Compound, Space group, System, Theory, Remark, Result
MgCd2Te3, P3m1, -2.4% uniaxial strain along [11-20], HSE06@PBE, -, calculated energy band gap 1.72 eV
Hf2Zr2CN2, R3m, -, DFT-PBEsol, -, density of electronic states g(E) within roughly 0.2 eV on either side of the Fermi level 0.410 states/eV per atom
Bi1 Dy1 Pt1, F-43m, -, DFT-PBE, not the ground state, density of electronic states g(E) within roughly 0.2 eV on either side of the Fermi level 2.684 states/eV per atom; mean Fermi speed 0.582 10⁵ m/s; degree of spin polarisation around EF -91.46 %; maximum site-projected spin moment 4.662 μB
ordered Si0.5Sn0.5, Cm, -, DFT-PBEsol, -, atomic volume 26.7 Å³ per atom
W2S3Se, P3m1, -, optB86b-vdW, doubtful: it includes the strain energy of another functional's geometry, enthalpy of formation -0.86 eV/atom
Mo1 Nb3 O6, R3, -, LDA (VWN), -, calculated energy band gap 0.00 eV
Ag1 Na1 O1, P4/mmm, under 2.5 GPa, DFT-PBE, -, calculated energy band gap 0.00 eV
Bi1 Ge1 Sb1 Te4, -, two-dimensional (2D) nanosheet, hybrid DFT (HSE06), doubtful, ionization energy 4.90 eV
PtPd2NiSi4, Pm, -, DFT-PBE, -, enthalpy of formation -0.52 eV/atom
cubic CaZrO3, -, under 3 GPa, DFT (LDA), doubtful, hole conductivity effective mass (directional harmonic mean) 1.202 m_e
In1 La1 Rh2 Sn1, I4mm, -, MACE-MPA-0 (machine-learned potential), -, shear modulus (VRH average) 12.90 GPa; aggregate Young's modulus Y (VRH) 36.31 GPa; c11 74.26 GPa; c12 48.86 GPa; c13 68.97 GPa; c33 109.9 GPa
Ga2S2Te, I4/mmm, on the lattice of In2S2Te, DFT-PBEsol, -, average nearest-neighbor distance 2.795 Å; average distance from the Ga site to its 5 nearest neighbors 2.667 Å
Sn5Si11, Pm, -, DFT-PBE, -, enthalpy of formation 0.17 eV/atom
pyrite-type CdSe2, Pa-3, -1% biaxial strain in the (001) plane, DFT-PBEsol, -, density 6.263 g/cm³; average nearest-neighbor distance 2.509 Å; minimum first-shell distance around Se 2.378 Å; longest Se–X distance (X = first-shell neighbor) 2.378 Å; lattice strain perpendicular to the (001) planes 1.184 %
SnSrTi2O6, Amm2, -, DFT (r2SCAN), without LO-TO splitting, highest Γ-point phonon frequency 729 cm-1
Bi3 Ge2 Sb1 Te8, -, "two-dimensional (2D) nanosheet, in-plane εxx = εyy = +3%", DFT (r2SCAN), doubtful, ionization energy 5.38 eV
Pb2ZrTiO6, Pmm2, +2.4% biaxial strain in the (001) plane, DFT-PBE, -, longest Pb–X distance (X = first-shell neighbor) 2.995 Å; lattice strain perpendicular to the (001) planes -4.734 %
Ag1 P2 Ta1, R-3m, under 10 GPa, DFT-PBEsol, -, (V − V0)/V0 -7.555 %
Pb2SnTiO6, Pm, -, MACE-MPA-0 (machine-learned potential), -, ΔE relative to Pmm2 3.24 meV per atom
AlPO4, P63mc, +1.2% biaxial strain in the (0001) plane, PBE+D4, -, ΔE vs. the undeformed cell 3.232 meV per atom; ⟨σ∥⟩ (tension positive) 2.402 GPa
Mg2 O2 P1 Sc1, I4/mmm, under 4 GPa, PW91, -, atomic volume 13.3 Å³ per atom
Ga2 Li1 Sc2, P4/mbm, ε_biax = +1.2% in the (100) plane, DFT (r2SCAN), -, atomic volume 19.5 Å³ per atom
BaLaSn2O6, R32, -, CHGNet 0.3.0 (machine-learned potential), -, atomic volume 14.9 Å³ per atom
ordered In0.5Ga0.5P, R-3m, -, DFT (LDA), -, density of electronic states g(E) within roughly 0.2 eV on either side of the Fermi level 0.551 states/eV per atom; mean Fermi speed 7.203 10⁵ m/s
ferroelectric orthorhombic ZrO2, -, ε_biax = -2.4% in the (100) plane, DFT-PBE, -, hole conductivity effective mass (directional harmonic mean) 1.717 m_e; ΔE vs. the undeformed cell 16.85 meV per atom; ⟨σ∥⟩ (tension positive) -9.449 GPa
Al1 Cu2 O4 Sc1, C2/m, -, PBE+U, -, calculated energy band gap 2.10 eV
ordered In0.5Ga0.5As, P3m1, ε_biax = -0.75% in the (11-20) plane, DFT (r2SCAN), -, lattice strain perpendicular to the (11-20) planes 0.503 %
Mo1 Nb1, Cmmm, -, DFT (r2SCAN), -, wavenumber of the lowest-lying optical phonon at the Brillouin zone centre (negative if imaginary) 197.5 cm-1
Nb2 O5, Pmmn, ε_biax = +1.5% in the (010) plane, DFT (r2SCAN), -, hole conductivity effective mass (directional harmonic mean) 2.123 m_e; ΔE vs. the undeformed cell 4.049 meV per atom; ⟨σ∥⟩ (tension positive) 3.279 GPa
TeMoO6, P4/mbm, at 15 GPa, CHGNet 0.3.0 (machine-learned potential), -, atomic volume 12.3 Å³ per atom
Ag1 In2 N1, P4/mmm, -, DFT-PBEsol, -, atomic volume 23.8 Å³ per atom
Bi1 In5 Sb4, R3m, -, PET-OMAD-S+D3(BJ) (machine-learned potential), -, shear modulus (VRH average) 19.46 GPa; aggregate Young's modulus Y (VRH) 50.54 GPa; c11 71.62 GPa; c12 29.10 GPa; c13 23.97 GPa; c33 79.01 GPa